Q: What does r²SCAN+rVV10 give for MnIn₂Se₂S₂ (C2)?
A: The vibrational free energy F_vib at T = 200 K is 3 meV/atom.

Task: estimate the r²SCAN shifted to the HSE06 gap result for BaRh(SO₄)₂ (P-1).
Answer: theoretical excess of the optical onset over the energy gap 0.14 eV

Q: What does r²SCAN give for Ir-193 Moessbauer spectrometry of La₂Rh₃IrAs₄ (P-4m2)?
A: The QS(Ir) is -2.45 mm/s, the iridium electric field gradient (Vzz) is -15.9 ×10²¹ V/m² and the iridium electric field gradient (EFG) asymmetry parameter is 0.00.

Task: estimate the r²SCAN+rVV10 result for TlHgCdCl5 (C2/c).
Answer: mercury electric field gradient (Vzz) -12.9 ×10²¹ V/m², mercury electric field gradient (EFG) asymmetry parameter 0.70, Hg NQCC (absolute value) 121 MHz and highest Hg NQR frequency 65.2 MHz

Task: estimate the r²SCAN+rVV10 result for Cs₆Br₅ (C2/m).
Answer: n(Cs 5p) per atom summed over filled states 6.0, Cs 5p-band center vs. VBM (occupied states) -10.61 eV, n(Br 4p) per atom summed over filled states 5.8 and Br 4p-band center vs. VBM (occupied states) -4.59 eV

Task: estimate the r²SCAN with spin–orbit coupling result for La2AlN3 (C2/c).
Answer: undoped Seebeck coefficient α at 900 K (scattering rate ∝ DOS) -954 μV/K

Q: What does r²SCAN give for glassy Sb₀.₁₇Te₀.₄₇Se₀.₃₆?
A: The low-frequency dielectric constant is 26.044.

Task: estimate the HSE06 with spin–orbit coupling result for holes in Zn3Ta2O8 (C2/c).
Answer: largest ratio of power factor to scattering time at 600 K 22 ×10¹⁰ W/(m K² s) and largest ratio of power factor to scattering time at 900 K 24 ×10¹⁰ W/(m K² s)